DFT results

At the r²SCAN level, monoclinic ReLi₂Na₃O₆ [C2/m, #12] shows a rhenium 5d occupation number per atom of 3.8, an occupied Re 5d band center relative to the valence band maximum of -4.63 eV, an oxygen 2p occupation number per atom of 5.0 and an occupied O 2p band center relative to the valence band maximum of -1.82 eV.

According to r²SCAN+U, Ra3CoO5 [I4/mcm] has a nearest-neighbour bond length d(Co–O) of 1.80 Å and a nearest-neighbour bond length d(Ra–O) of 2.74 Å.

According to r²SCAN, monoclinic Au₄Ag₅Pt₂ [P2/m, #10] has a reflectivity for light of wavelength 450 nm of 57 %, a reflectivity for light of wavelength 550 nm of 63 %, a reflectivity for light of wavelength 633 nm of 64 % and a reflectivity for light of wavelength 650 nm of 65 %.

According to HSE06, tetragonal AlGaCaSe₄ [P4/nbm, #125] has a theoretical band gap E_g of 3.29 eV.

At the r²SCAN level, monoclinic Au₂Cu₂Ge [C2/m, #12] shows a DOS at E_F with SOC of 0.26 per eV per atom.

At the r²SCAN + spin-orbit coupling level, monoclinic FrCl₄F [C2/m, #12] shows a valence-band spin splitting Δ_v of 0.00 meV, a spin-splitting parameter α of the valence band of 0.00 eV Å, a CB spin splitting of 0.00 meV and a conduction band spin splitting parameter α_c of 0.00 eV Å.

According to r²SCAN shifted to the HSE06 gap, hexagonal Ho₂OSeF₂ [P6₃/m, #176] has an ordinary refractive index at 589 nm of 2.14 and a RI at 589 nm (along c) of 2.27.

At the r²SCAN level, tetragonal NiLaSb [I4₁md, #109] shows an avg. Bader charge (La) of 1.53 e, an avg. Bader charge (Ni) of -0.58 e and an avg. Bader charge (Sb) of -0.95 e.

According to r²SCAN+rVV10, Sn3Se [Pmm2] has a mean atoms-in-molecules (AIM) basin volume for Sn of 26.5 Å3 and a mean atoms-in-molecules (AIM) basin volume for Se of 29.6 Å3.

At the r²SCAN level, HoAl [Pbcm] shows an ε_1 at 633 nm of -3.4 and an imaginary part of the dielectric function at 633 nm of 20.

At the r²SCAN level, rhombohedral Ga₁₀Ba₇ [R3̄m, #166] shows an elastic constant C11 of 70.3 GPa, an elastic constant C12 of 13.4 GPa, an elastic constant C13 of 18.3 GPa, an elastic constant C33 of 59.6 GPa, an elastic constant C44 of 22.1 GPa and an elastic constant C14 of -0.3 GPa.

At the r²SCAN level, Sc2CuAg [P4/mmm] shows a Sc 3d partial density of states at the Fermi level per eV per Sc atom of 0.84, a Cu 3d partial density of states at the Fermi level per eV per Cu atom of 0.11 and an Ag 4d partial density of states at the Fermi level per eV per Ag atom of 0.058.